Q: What does PBEsol give for MgZnO2 (R3m)?
A: The bulk modulus is 133 GPa.